Calculated properties

MACE-MPA-0 (machine-learned potential) predicts that LiH3N3C3O3Cl (R3m) has a second-order elastic constant C$_{11}$ of 64.26 GPa, a second-order elastic constant C$_{12}$ of 49.47 GPa, a second-order elastic constant C$_{13}$ of 2.04 GPa, a second-order elastic constant C$_{33}$ of 15.39 GPa and a second-order elastic constant C$_{44}$ of -1.17 GPa.
CHGNet 0.3.0 (machine-learned potential) predicts that Al$_2$Sr$_2$O$_5$ (P4/mmm, no. 123) has a second-order elastic constant C$_{11}$ of 179.2 GPa, a second-order elastic constant C$_{12}$ of 185.7 GPa, a second-order elastic constant C$_{13}$ of 67.07 GPa, a second-order elastic constant C$_{33}$ of 196.0 GPa and a second-order elastic constant C$_{44}$ of 62.15 GPa.
CHGNet 0.3.0 (machine-learned potential) predicts that tungsten (I4/mmm, no. 139) (remark: doubtful: it relaxed to a cell whose proportions differ from the given one's by over 8%) has a second-order elastic constant C$_{11}$ of 355.8 GPa, a second-order elastic constant C$_{12}$ of 221.8 GPa, a second-order elastic constant C$_{13}$ of 289.9 GPa, a second-order elastic constant C$_{33}$ of 359.5 GPa and a second-order elastic constant C$_{44}$ of 53.88 GPa.
PET-MAD-S 1.6 (machine-learned potential) gives Ti$_6$Ta (I4/mmm, no. 139) a second-order elastic constant C$_{11}$ of 82.67 GPa, a second-order elastic constant C$_{12}$ of 137.3 GPa, a second-order elastic constant C$_{13}$ of 83.28 GPa, a second-order elastic constant C$_{33}$ of 139.5 GPa and a second-order elastic constant C$_{44}$ of 36.05 GPa.